DFT results

surface obtained from bare a-InGaZnO₄ by exchanging 7.7 O per nm² for 2 F apiece, removal of one surface atom as GaF3(g), simulation cell with a 1.16 nm² cross-section parallel to the surface by rev-vdW-DF2//r²SCAN+rVV10 (remark: not checked against measurements; a rebuilt layer, which a real surface needn't reach; an upper bound; one patch of a glass that a learned potential made) -> removal energy (at the easiest site found, with any ligands taken from the surface) 2.76 eV